Computed values

compound  symmetry  case  theory  remark  formation energy [eV]
La4Rh3  I-43d, no. 220  neutral point defect La_i, 28-atom cell, Rh-rich  HSE06  doubtful: it includes the strain energy of another functional's geometry  3.78